Computed values

At the HSE06 on r²SCAN geometries level, an O atom (bonded to 1 In, 1 Ga and 2 Zn; 3.45 Å from the defect) at an O vacancy with one H 2.3 Å away (charge -1; as H on metal; the missing O was bonded to 3 In and 1 Ga; the metals nearest to the vacant site are Ga at 1.8 Å, In at 2.1 Å, In at 2.3 Å, In at 2.7 Å and Zn at 3.0 Å) in a-InGaZnO (In:Ga:Zn = 3:1:2) (remark: such values missed their lab check; a learned potential made the glass; the structure isn't a minimum in HSE06; it may ionize in a larger cell; metals trap two of the electrons, and in HSE06 such forms are almost never as stable as charge +1) shows an electric quadrupole coupling constant C_Q of the O-17 nucleus of -2.45 MHz.
According to HSE06 on r²SCAN geometries, an O atom (bonded to 2 Ga and 1 Zn; 1.61 Å from the defect) at interstitial H (charge +1; as a hydroxyl; nearest metals Zn at 2.5 Å, Ga at 2.5 Å, Ga at 2.6 Å, Zn at 2.6 Å and Ga at 2.7 Å) in a-InGaZnO (In:Ga:Zn = 1:4:1) (remark: such values missed their lab check; a learned potential made the glass) has an electric quadrupole coupling constant C_Q of the O-17 nucleus of 4.27 MHz.